Formula & Symmetry & System & Theory & Effective mass of electrons [m0] \\
\hline
SiGe₃C₄ & P-43m, No. 215 & +1% strain applied along the [001] axis & DFT (PBEsol) & 0.39 \\